Ag2Te2Se5 (Ima2) was studied in r2SCAN+rVV10, where its Ag 4d orbital occupancy per atom equals 9.8, its barycentre of the filled part of the Ag 4d band referenced to the valence band edge Ev equals -3.27 eV, its Te 5s orbital occupancy per atom equals 1.9, its barycentre of the filled part of the Te 5s band referenced to the valence band edge Ev equals -12.03 eV, its Te 5p orbital occupancy per atom equals 3.3 and its Se 4p orbital occupancy per atom equals 4.5.
AgO5SeV (Pbcm) was studied in r2SCAN meta-GGA, where its O 2p orbital occupancy per atom equals 4.8 and its barycentre of the filled part of the O 2p band referenced to the valence band edge Ev equals -3.43 eV.
Ca4LaS5 (I4/mmm) was studied in r2SCAN meta-GGA, where its La 5d orbital occupancy per atom equals 2.2, its La 4f orbital occupancy per atom equals 0.2, its DOS-weighted average of E − EF over occupied La 4f states equals -3.46 eV, its S 3p orbital occupancy per atom equals 5.2 and its DOS-weighted average of E − EF over occupied S 3p states equals -4.36 eV.
FNU (P4/nmm) was studied in r2SCAN meta-GGA, where its U 6d orbital occupancy per atom equals 1.5, its barycentre of the filled part of the U 6d band referenced to the valence band edge Ev equals -4.53 eV, its U 5f orbital occupancy per atom equals 2.8, its barycentre of the filled part of the U 5f band referenced to the valence band edge Ev equals -0.96 eV, its N 2p orbital occupancy per atom equals 3.7 and its barycentre of the filled part of the N 2p band referenced to the valence band edge Ev equals -3.51 eV.
LaS4SiTl (P21) was studied in r2SCAN+rVV10, where its Si 3p orbital occupancy per atom equals 2.2, its S 3p orbital occupancy per atom equals 4.7 and its barycentre of the filled part of the S 3p band referenced to the valence band edge Ev equals -1.82 eV.
Within r2SCAN meta-GGA, Ge2LaRh3 (Imma) is found to have a La 5d orbital occupancy per atom of 2.0, a DOS-weighted average of E − EF over occupied La 5d states of -2.90 eV, a La 4f orbital occupancy per atom of 0.2, a DOS-weighted average of E − EF over occupied La 4f states of -2.14 eV, a Rh 4d orbital occupancy per atom of 8.4 and a DOS-weighted average of E − EF over occupied Rh 4d states of -2.79 eV.
Cl3HgRb (C2/m) was studied in r2SCAN+rVV10, where its Rb 4p orbital occupancy per atom equals 6.0, its barycentre of the filled part of the Rb 4p band referenced to the valence band edge Ev equals -8.50 eV, its Hg 5d orbital occupancy per atom equals 10, its barycentre of the filled part of the Hg 5d band referenced to the valence band edge Ev equals -5.06 eV, its Cl 3p orbital occupancy per atom equals 5.6 and its barycentre of the filled part of the Cl 3p band referenced to the valence band edge Ev equals -1.19 eV.
Within r2SCAN meta-GGA, MnNi2AgN (P4/mmm) is found to have a N 2p orbital occupancy per atom of 4.4 and a DOS-weighted average of E − EF over occupied N 2p states of -6.17 eV.
O5Sc2Si (I41/amd) was studied in r2SCAN meta-GGA, where its Sc 3d orbital occupancy per atom equals 1.1, its barycentre of the filled part of the Sc 3d band referenced to the valence band edge Ev equals -2.61 eV, its Si 3p orbital occupancy per atom equals 0.9, its barycentre of the filled part of the Si 3p band referenced to the valence band edge Ev equals -3.81 eV, its O 2p orbital occupancy per atom equals 5.1 and its barycentre of the filled part of the O 2p band referenced to the valence band edge Ev equals -2.13 eV.
Within r2SCAN meta-GGA, Nb7Fe6B8 (P6/m) is found to have a Nb 4d orbital occupancy per atom of 4.2, a DOS-weighted average of E − EF over occupied Nb 4d states of -3.19 eV, a Fe 3d orbital occupancy per atom of 6.7, a DOS-weighted average of E − EF over occupied Fe 3d states of -2.30 eV, a B 2p orbital occupancy per atom of 2.6 and a DOS-weighted average of E − EF over occupied B 2p states of -4.35 eV.
AcPa9O20 (P-1) was studied in r2SCAN meta-GGA, where its Pa 5f orbital occupancy per atom equals 1.7, its DOS-weighted average of E − EF over occupied Pa 5f states equals -3.05 eV, its O 2p orbital occupancy per atom equals 4.6 and its DOS-weighted average of E − EF over occupied O 2p states equals -5.98 eV.
AuC2LaO6 (C2/c) was studied in r2SCAN meta-GGA, where its C 2p orbital occupancy per atom equals 1.4, its barycentre of the filled part of the C 2p band referenced to the valence band edge Ev equals -6.41 eV, its O 2p orbital occupancy per atom equals 4.7 and its barycentre of the filled part of the O 2p band referenced to the valence band edge Ev equals -3.70 eV.
Within r2SCAN meta-GGA, NiY3Zn (Fmmm) is found to have an Y 4d orbital occupancy per atom of 2.3, a DOS-weighted average of E − EF over occupied Y 4d states of -1.60 eV, a Ni 3d orbital occupancy per atom of 8.9, a DOS-weighted average of E − EF over occupied Ni 3d states of -2.06 eV, a Zn 3d orbital occupancy per atom of 9.9 and a DOS-weighted average of E − EF over occupied Zn 3d states of -7.13 eV.
Within r2SCAN meta-GGA, In2Sn3S7 (P21/m) is found to have an In 5s orbital occupancy per atom of 0.9, a barycentre of the filled part of the In 5s band referenced to the valence band edge Ev of -6.44 eV, an In 5p orbital occupancy per atom of 1.5, a Sn 5s orbital occupancy per atom of 1.6, a barycentre of the filled part of the Sn 5s band referenced to the valence band edge Ev of -6.12 eV and a Sn 5p orbital occupancy per atom of 1.7.
Sm3Si6N11 (P4bm) was studied in r2SCAN meta-GGA, where its Sm 5d orbital occupancy per atom equals 1.4, its barycentre of the filled part of the Sm 5d band referenced to the valence band edge Ev equals -2.72 eV, its Si 3p orbital occupancy per atom equals 1.1, its barycentre of the filled part of the Si 3p band referenced to the valence band edge Ev equals -4.97 eV, its N 2p orbital occupancy per atom equals 4.5 and its barycentre of the filled part of the N 2p band referenced to the valence band edge Ev equals -3.17 eV.
Within r2SCAN meta-GGA, BaO12Sr3Zr4 (Pm) is found to have a Ba 5p orbital occupancy per atom of 5.9, a barycentre of the filled part of the Ba 5p band referenced to the valence band edge Ev of -10.14 eV, a Zr 4d orbital occupancy per atom of 1.8, a barycentre of the filled part of the Zr 4d band referenced to the valence band edge Ev of -2.62 eV, an O 2p orbital occupancy per atom of 5.1 and a barycentre of the filled part of the O 2p band referenced to the valence band edge Ev of -1.56 eV.
Within r2SCAN meta-GGA, HP-AgErSn is found to have a Sn 5p orbital occupancy per atom of 3.3 and a DOS-weighted average of E − EF over occupied Sn 5p states of -2.66 eV.
Within r2SCAN+rVV10, FrI5Rb4 (R-3m) is found to have a Rb 4p orbital occupancy per atom of 6.0, a barycentre of the filled part of the Rb 4p band referenced to the valence band edge Ev of -9.38 eV, an I 5p orbital occupancy per atom of 5.7 and a barycentre of the filled part of the I 5p band referenced to the valence band edge Ev of -0.43 eV.
Within r2SCAN+rVV10, CsI4Li3 (Pm) is found to have a Cs 5p orbital occupancy per atom of 6.0, a barycentre of the filled part of the Cs 5p band referenced to the valence band edge Ev of -7.33 eV, an I 5p orbital occupancy per atom of 5.7 and a barycentre of the filled part of the I 5p band referenced to the valence band edge Ev of -1.12 eV.
Within r2SCAN meta-GGA, Cs4O6RbRe (C2/m) is found to have a Cs 5p orbital occupancy per atom of 5.9, a barycentre of the filled part of the Cs 5p band referenced to the valence band edge Ev of -7.82 eV, a Rb 4p orbital occupancy per atom of 6.0, a barycentre of the filled part of the Rb 4p band referenced to the valence band edge Ev of -10.72 eV, a Re 5d orbital occupancy per atom of 3.9 and a barycentre of the filled part of the Re 5d band referenced to the valence band edge Ev of -4.10 eV.
Within r2SCAN meta-GGA, PtScZnZr (Pmmm) is found to have a Sc 3d orbital occupancy per atom of 1.9, a DOS-weighted average of E − EF over occupied Sc 3d states of -2.34 eV, a Zr 4d orbital occupancy per atom of 3.3, a DOS-weighted average of E − EF over occupied Zr 4d states of -2.49 eV, a Pt 5d orbital occupancy per atom of 8.9 and a DOS-weighted average of E − EF over occupied Pt 5d states of -4.00 eV.
Within r2SCAN meta-GGA, AgAuYZn (F-43m) is found to have a Zn 3d orbital occupancy per atom of 10 and a DOS-weighted average of E − EF over occupied Zn 3d states of -7.32 eV.
Within r2SCAN meta-GGA, Au2CaHf (P4/mmm) is found to have a Hf 5d orbital occupancy per atom of 3.2, a DOS-weighted average of E − EF over occupied Hf 5d states of -3.11 eV, an Au 5d orbital occupancy per atom of 9.6 and a DOS-weighted average of E − EF over occupied Au 5d states of -5.29 eV.
Ca3Ga3Zn (C2/m) was studied in r2SCAN meta-GGA, where its Zn 3d orbital occupancy per atom equals 10, its DOS-weighted average of E − EF over occupied Zn 3d states equals -7.28 eV, its Ga 4s orbital occupancy per atom equals 1.4, its DOS-weighted average of E − EF over occupied Ga 4s states equals -6.02 eV, its Ga 4p orbital occupancy per atom equals 3.1 and its DOS-weighted average of E − EF over occupied Ga 4p states equals -1.72 eV.
Au2NbPd9 (P4/mmm) was studied in r2SCAN meta-GGA, where its Nb 4d orbital occupancy per atom equals 3.9, its DOS-weighted average of E − EF over occupied Nb 4d states equals -3.40 eV, its Pd 4d orbital occupancy per atom equals 9.3, its DOS-weighted average of E − EF over occupied Pd 4d states equals -2.68 eV, its Au 5d orbital occupancy per atom equals 9.7 and its DOS-weighted average of E − EF over occupied Au 5d states equals -4.07 eV.
BaCr2O8Sc (P-3m1) was studied in r2SCAN+U, where its O 2p orbital occupancy per atom equals 4.8 and its DOS-weighted average of E − EF over occupied O 2p states equals -4.52 eV.
FeHfIrZr (F-43m) was studied in r2SCAN meta-GGA, where its Ir 5d orbital occupancy per atom equals 7.9 and its DOS-weighted average of E − EF over occupied Ir 5d states equals -3.67 eV.
Ca3Fe4LaO12 (Pm) was studied in r2SCAN+U, where its La 5d orbital occupancy per atom equals 1.2, its DOS-weighted average of E − EF over occupied La 5d states equals -3.46 eV, its La 4f orbital occupancy per atom equals 0.2, its DOS-weighted average of E − EF over occupied La 4f states equals -2.48 eV, its Fe 3d orbital occupancy per atom equals 5.6 and its DOS-weighted average of E − EF over occupied Fe 3d states equals -6.21 eV.
Ga2LaMg2 (I4/mmm) was studied in r2SCAN meta-GGA, where its Ga 4p orbital occupancy per atom equals 2.9 and its DOS-weighted average of E − EF over occupied Ga 4p states equals -1.95 eV.
Within r2SCAN+rVV10, C8H12O6P2 (P21/c) is found to have a C 2p orbital occupancy per atom of 3.0, a barycentre of the filled part of the C 2p band referenced to the valence band edge Ev of -4.20 eV, a H 1s orbital occupancy per atom of 0.6, a barycentre of the filled part of the H 1s band referenced to the valence band edge Ev of -5.83 eV, a P 3p orbital occupancy per atom of 1.3 and a barycentre of the filled part of the P 3p band referenced to the valence band edge Ev of -6.24 eV.
AsGeHf4 (P4/mcc) was studied in r2SCAN meta-GGA, where its As 4s orbital occupancy per atom equals 1.5, its DOS-weighted average of E − EF over occupied As 4s states equals -12.51 eV, its As 4p orbital occupancy per atom equals 3.6 and its DOS-weighted average of E − EF over occupied As 4p states equals -4.82 eV.
Ba8RhPt2 (C2/m) was studied in r2SCAN+rVV10, where its Ba 5p orbital occupancy per atom equals 6.0, its DOS-weighted average of E − EF over occupied Ba 5p states equals -14.23 eV, its Rh 4d orbital occupancy per atom equals 9.1, its DOS-weighted average of E − EF over occupied Rh 4d states equals -2.00 eV, its Pt 5d orbital occupancy per atom equals 9.5 and its DOS-weighted average of E − EF over occupied Pt 5d states equals -2.80 eV.